r²SCAN run on Cu in No. 225, cleavage through a sheet of Sn on Cu sites in the (111) plane, Sn coverage 18.09 atoms nm⁻² or 1 per primitive 1×1 cell of the plane, no net cell charge, cut through a 2.06 Å interlayer gap, Sn embedded in the bulk before separation finished: Bader charge of Sn = 0.11 e, shortest Sn-Sn distance = 2.527 Å
r2SCAN on r2SCAN+rVV10 geometries run on bare Ge(100), with buckled dimers (p(2×2)), Sn atom (in C6H18N3Sn; bonded to 3 N, and to Ge of the surface) of the adsorbed product of the step Sn(NMe2)4 → Sn(NMe2)3* + NMe2*, coverage 0.78 per nm² (remark: the product may have lower forms; less sure, as electrons probably drifted into a level that the hole pulls down) finished: Bader charge of Sn (with the core hole, counting its charge) = 1.39 e, adsorbate's gain of Bader electrons with the core hole (which overstates the charge transfer) = 0.55
r²SCAN run on Ti3SiC2 in No. 194, tin-on-titanium substitution (SnTi), energetically preferred site among the inequivalent ones finished: Bader charge of Sn = 0.98 e, magnetic moment of Sn = 0 μB, relaxation volume = 6.2 Å³, shortest Sn-C distance = 2.32 Å, shortest Sn-Si distance = 2.79 Å
r²SCAN run on TaC (tantalum carbide) in No. 225, vacancy-mediated migration of tin, substitutional on the Ta site, paired with V_Ta finished: Bader charge of Sn (in the lowest state) = 1.81 e, magnetic moment of Sn (in the lowest state) = 0 μB, relaxation volume (in the lowest state) = 1.9 Å³, shortest Sn-C distance (in the lowest state) = 2.20 Å
r2SCAN on r2SCAN+rVV10 geometries run on dried amorphous SiO2, with strained, exposed Si and 1.4 free OH per nm², Sn atom (bonded to 4 N, and to O of the surface) of intact adsorbed Sn(NMe2)4, coverage 0.69 per nm² (remark: one small patch, and a learned potential made the glass; the surface is metastable, as it has a lower form) finished: Bader charge of Sn (ground state) = 2.17 e, Bader charge of Sn (with the core hole, counting its charge) = 2.35 e, adsorbate's gain of Bader electrons with the core hole (which overstates the charge transfer) = 0.19
r²SCAN run on alpha-SnO, complex of a fluorine-on-oxygen substitution and a vacancy on the tin sublattice (FO–VSn), net charge -1 e finished: Bader charge of Sn (one atom 3.9 Å from the defect's centre) = 1.32 e, Bader charge of Sn (one atom 4.0 Å from the defect's centre) = 1.31 e, Bader charge of Sn (mean over 2 atoms 4.7 Å from the defect's centre) = 1.31 e, Bader charge of O (mean over 2 atoms 5.2 Å from the defect's centre) = -1.32 e
r²SCAN run on additional tin atom in the amorphous W50Si20N30 matrix, relaxed from the largest voids, site-averaged (remark: a learned potential made the glass) finished: Bader charge of Sn (at the easiest hop's saddle) = 0.19 e, Bader volume of Sn (at the easiest hop's saddle) = 19.7 Å³, magnetic moment of Sn (at the easiest hop's saddle) = 0 μB, distance from Sn to its nearest atom (at the easiest hop's saddle) = 2.57 Å
r²SCAN run on Os in No. 194, substitutional tin atom (SnOs) finished: Bader charge of Sn = 0.90 e, magnetic moment of Sn = 0 μB, relaxation volume = 5.2 Å³, shortest Sn-Os distance = 2.74 Å
r²SCAN run on RuSi (ruthenium silicide) in No. 221, vacancy-mediated migration of tin, begun from Sn on an Ru site and an Ru vacancy, lowest pair configuration with Sn relocated to an Si site finished: Bader charge of Sn (in the lowest state) = 0.67 e, magnetic moment of Sn (in the lowest state) = 0 μB, relaxation volume (in the lowest state) = 8.0 Å³, shortest Sn-Ru distance (in the lowest state) = 2.62 Å, shortest Sn-Si distance (in the lowest state) = 2.62 Å